DFT results

monoclinic hafnium oxide [P2₁/c], Hg-for-Hf substitution (Hg_Hf), N↑ − N↓ equivalent to 1 μB at q = -3 and 0 μB at q = -4, higher-lying local minimum at q = -4 by DFT-r2SCAN (remark: one charge is never the lowest (negative U); such energies were too low in their lab check) => vertical optical ionization energy, electron to the conduction band, initial charge state -4 2.25 eV